Simulation summary

Formula; Case; Functional; Remark; Result
freestanding polar orthorhombic (Pmn2_1) HfO2 (011) slab with 5 cation layers; indexed on a 3.4 × 5.1 × 3.8 Å cell, at -3% biaxial strain, bare, faces named by its polarization as cut; PBEsol on r²SCAN+rVV10 geometries; "not checked against measurements; the film left that phase as it relaxed, and what it became depends on the search"; "slab excess energy over the equally strained bulk, divided by the combined area of both faces 0.763 J/m^2; energy difference ΔE relative to the undeformed monoclinic (P21/c) bulk crystal 387.0 meV per cation; E_vac(P+ face) − E_vac(P− face) 0.00 eV"
a free-standing (101) film of 8 cation layers cut from polar orthorhombic (Pca21) Hf0.5Zr0.5O2; polar axis c, Hf and Zr in alternate planes, with 3 H2O taken up on each face per 37 Å² cell; r²SCAN+rVV10; "not checked against measurements; includes the effect of the field from its faces' net charge; it may have no barrier to the lower form; only metastable"; "slab energy in excess of the bulk crystal and free H2O at 0 K, divided by the total area of both surfaces 0.061 J/m^2; total energy referenced to the bulk monoclinic (P21/c) crystal and isolated H2O molecules at T = 0 K 56.1 meV per cation; E_rel with respect to the lowest minimum located for this film 88 meV per cation"
substrate-free ZrO2 film with a thickness of 2 cation layers, cut parallel to the (001) plane of the polar Pca21 crystal; polar axis c, 1×2 cell, with 1 × (O²⁻ added on the positive face and O²⁻ taken off on the negative face) per 53 Å² cell, faces named by its polarization as cut; one-shot HSE06 on r²SCAN+rVV10 orbitals and geometries; "not checked against measurements; the film left that phase as it relaxed, and what it became depends on the search"; "slab energy in excess of the bulk crystal divided by the total area of both surfaces 1.026 J/m^2; E − E(bulk monoclinic P21/c) 917.5 meV per cation"